DFT results

According to r2SCAN, W3Cu (space group #221) has an electron-phonon coupling constant λ of 0.439 and an electrons' mean free path at 300 K of 7.750 nm.

According to LDA, Na2IBr (space group #123) has a volume of 28 Å³ per atom.

According to PBE, B2 ScCd (space group #221) has a density of states within about 0.2 eV of the Fermi level of 1.053 states/eV per atom, a mean Fermi velocity of 3.313 10⁵ m/s, a Drude plasma energy (mean over directions) of 4.161 eV and a resistivity times mean free path, ρλ (mean over directions) of 11.28 10⁻¹⁶ Ω m².

At the r2SCAN level, B2 IrAl (space group #221) (at 4 GPa) shows a volume of 13 Å³ per atom.